Simulation summary

Compound	System	Theory	Remark	Result
an O vacancy near the interface of Al2SiO5 on GaN(0001)	3.3 Å into the amorphous Al2SiO5 from interface 2, the N face, (000-1), of GaN against Al2SiO5, at a site bonded to 1 Al + 1 Si	hybrid DFT (HSE06)	one site in one model; shallow levels aren't counted; a nearby site is lower; a lower state of another sort isn't counted; includes a wider rearrangement of the stack; a lower structure may be missing	stable charge with the Fermi level at the VBM of GaN 2 e; stable charge with the Fermi level at the CBM of GaN 0.00 e
SiCl2(ads) → SiCl(ads) + Cl(ads) on Si-terminated Mo5Si3(110)	-	rev-vdW-DF2	-	Si-Cl distance in the transition state (breaking bond) 3.04 Å; magnitude of the transition state's imaginary frequency (rigid slab) 89 cm-1; net Bader charge on the adsorbate in the transition state -0.67 e; zero-point correction to the forward barrier -0.01 eV
amorphous In-Zn mixed oxide with a molar In-to-Zn ratio of 5:1	In atom (bonded to 5 O; 3.49 Å from the defect) at an O vacancy (charge 0; the missing O was bonded to 3 In; nearest metals In at 2.3 Å, In at 2.3 Å, In at 2.4 Å, In at 2.8 Å and In at 3.2 Å)	LAK on r²SCAN geometries	such values missed their lab check, which had only other elements; a learned potential made the glass; the sign means little, as η is near 1	quadrupole coupling C_Q of ¹¹⁵In -163 MHz
polar orthorhombic (Pca21) HfO2 with C on 1.56% of the anion sites and compensating vacancies on 1.56% of the O sites	Hf32CO62 cell at zero stress, coherent polarization reversal via the tetragonal structure	DFT (PBEsol)	the same calculation in r2SCAN+rVV10 missed its lab check; real films switch at far lower fields	intrinsic coercive field from the path's steepest slope (forward) 13.0 MV/cm; intrinsic coercive field from the path's steepest slope (backward) 12.3 MV/cm
single adatom of W at a step of type A (square microfacet) on Ir(111)	-	transition-state theory on r²SCAN+rVV10	this method missed its lab check on barriers	rate per path of hopping on the terrace (25 °C) 27 s⁻¹; rate per path of hopping on the terrace (100 °C) 4500 s⁻¹; rate per path of hopping on the terrace (250 °C) 1.5e+06 s⁻¹; rate per path of hopping on the terrace (400 °C) 3.9e+07 s⁻¹
free-standing (11-20) film of 8 cation layers cut from hexagonal (P-3m1) La2O3	indexed with a = 3.9 Å, b = 3.9 Å, c = 6.1 Å, coverage of 2 H2O per 41 Å² on each surface	r²SCAN on r²SCAN+rVV10 geometries	not checked against measurements; sensitive to the arrangement of H	magnitude of the difference between its faces' vacuum levels 0.01 eV
amorphous In2O3	O atom (bonded to 4 In; 3.07 Å from the defect) at an O vacancy with one H 3.3 Å away (charge -1; as H on metal; the missing O was bonded to 3 In; the metals nearest to the vacant site are In at 1.4 Å, In at 1.9 Å, In at 2.3 Å, In at 3.1 Å and In at 3.8 Å)	HSE06 on r²SCAN geometries	such values missed their lab check; a learned potential made the glass; metals trap two of the electrons, and in HSE06 such forms are almost never as stable as charge +1	quadrupole coupling C_Q of ¹⁷O 2.96 MHz
amorphous phase of WO3	reaction W-O + H2 → W-H + H-O of one molecule with one W-O bond, W–O bond length 1.69 Å (typical site), attacked W coordination 5 O, leaving O coordination 1 W	r²SCAN+rVV10	this method missed its lab check on reaction energies; a learned potential made the glass; its cells are open ones, with large voids; the search is unsure in glasses with a metal; reducing the cations instead may be far more favourable; the attacked bond doesn't fully break	free energy of reaction (each gas at 1 bar, 25 °C) 1.45 eV; free energy of reaction (each gas at 1 bar, 400 °C) 1.93 eV; free energy of reaction (each gas at 1 bar, 900 °C) 2.57 eV